When a pair made of nitrogen in an interstitial position and oxygen in an interstitial position in silicon (charge 0, spin 1/2, about Cs symmetry, nucleus: Si with 4 Si at 2.37 to 2.43 Å, 3.3 Å from the atom with the most spin) is calculated with PBEsol on HSE06 geometries (remark: this charge is never the stable one), the spin-up minus spin-down electron count in the atom's Voronoi cell is 0.041 electrons.

We ran DD-PBE0 on HSE06 geometries on a pair made of tin on the silicon site and fluorine in an interstitial position in α-quartz silica (P3221) (charge 0, spin 1/2, about C1 symmetry, nucleus: Si with 4 O at 1.59 to 1.68 Å, 1.68 Å from the atom with the most spin) (remark: HSE06, which gave the structure, may spread the hole too far) and found that its spin-up minus spin-down electron count in the atom's Voronoi cell is -0.003 electrons.

When titanium in an interstitial position in β-silicon nitride (P63/m) (charge 0, spin 1, about Ci symmetry, nucleus: Si with 4 N at 1.72 to 1.75 Å, 2.8 Å from the atom with the most spin, mean of 2 alike) is calculated with PBEsol on HSE06 geometries (remark: this charge is never the stable one), the spin-up minus spin-down electron count in the atom's Voronoi cell is 0.031 electrons.

We ran HSE06 on titanium on the zirconium site in m-zirconium dioxide (charge +2, spin 1, about C1 symmetry, nucleus: Ti with 7 O at 1.89 to 2.17 Å, part of the defect, 2.11 Å from the atom with the most spin) (remark: a lower, rearranged state exists) and found that its spin-up minus spin-down electron count in the atom's Voronoi cell is -0.060 electrons, its spin-up minus spin-down s occupation in the atom's PAW sphere is -0.003 electrons, its l = 1 component of the spin population in the atom's PAW sphere is -0.005 electrons and its integrated d spin density inside the atomic PAW sphere is -0.058 electrons.

We ran PBEsol on HSE06 geometries on gallium on the silicon site in 4H-silicon carbide (4H polytype, charge 0, spin 1/2, on the hexagonal site of Si, about C1 symmetry, nucleus: Si with 4 C at 1.87 to 1.90 Å, 4.86 Å from the atom with the most spin) and found that its spin-up minus spin-down electron count in the atom's Voronoi cell is 0.009 electrons.

We ran r2SCAN on HSE06 geometries on a pair made of fluorine on the oxygen site and hydrogen in an interstitial position in m-hafnia (charge +1, spin 1/2, on the O site with 3 Hf at a mean 2.08 Å, about C1 symmetry, nucleus: F with 3 Hf at 2.15 to 2.26 Å and 1 O at 2.47 Å, part of the defect, 3.9 Å from the atom with the most spin) (remark: this charge is never the stable one) and found that its spin-up minus spin-down electron count in the atom's Voronoi cell is 0.001 electrons.

We ran DD-PBE0 on HSE06 geometries on titanium on the hafnium site in HZO (Pc) (polar orthorhombic phase, Hf and Zr in alternate (001) planes, charge +2, spin 1, about C1 symmetry, nucleus: Hf with 7 O at 2.11 to 2.22 Å, 3.28 Å from the atom with the most spin) (remark: a lower, rearranged state exists) and found that its spin-up minus spin-down electron count in the atom's Voronoi cell is -0.008 electrons.

We ran DD-PBE0 on HSE06 geometries on a silicon-site vacancy in zincblende SiGe (F-43m) (an ordered alloy, charge -3, spin 1/2, about C2v symmetry, nucleus: Ge with 3 Si at 2.43 to 2.47 Å, with the most spin, mean of 2 alike) and found that its spin-up minus spin-down electron count in the atom's Voronoi cell is 0.172 electrons.

When a vacancy of O in HfSiO4 (I41/amd) (charge -1, spin 1/2, about Cs symmetry, nucleus: Si with 3 O at 1.69 Å, 2.91 Å from the atom with the most spin) is calculated with DD-PBE0 on HSE06 geometries (remark: this charge is never the stable one), the spin-up minus spin-down electron count in the atom's Voronoi cell is 0.093 electrons.

We ran DD-PBE0 on HSE06 geometries on copper on the zinc site in zinc oxide (charge 0, spin 1/2, about Cs symmetry, nucleus: Cu with 4 O at 1.89 to 2.01 Å, part of the defect and with the most spin) (remark: its structure isn't quite that of the measured centre) and found that its spin-up minus spin-down electron count in the atom's Voronoi cell is 0.799 electrons.